Computed values

## vacuum-separated HfO₂ (010) slab containing 4 cation planes and constructed from the non-centrosymmetric orthorhombic structure (space group Pca2_1), polar axis c, with 2 H2O taken up on each face per 26 Å² cell
HSE06 on r2SCAN+rVV10 geometries results
remark: not checked against measurements; sensitive to the arrangement of H
size of the vacuum-level shift from one face to the other: 0.00 eV
ΔIP vs. bare film (bulk VBM reference, mean of both surfaces): -0.55 eV

## a free-standing (100) film of 6 cation layers cut from monoclinic (P21/c) ZrO2, with 3 H2O taken up on each face per 28 Å² cell
HSE06 on r2SCAN+rVV10 geometries results
remark: not checked against measurements; some molecules are loosely bound and turn easily; sensitive to the arrangement of H
size of the vacuum-level shift from one face to the other: 0.02 eV
ΔIP vs. bare film (bulk VBM reference, mean of both surfaces): -1.19 eV

## t-Hf₀.₅Zr₀.₅O₂ (110) slab in vacuum (P42/nmc, 6 cation layers), indexed on a 3.6 × 3.6 × 5.2 Å cell, Hf and Zr in alternate planes, with 1 H2O taken up on each face per 26 Å² cell
LDA on r2SCAN+rVV10 geometries results
remark: not checked against measurements; it may have no barrier to the lower form; sensitive to the arrangement of H; only metastable
size of the vacuum-level shift from one face to the other: 0.02 eV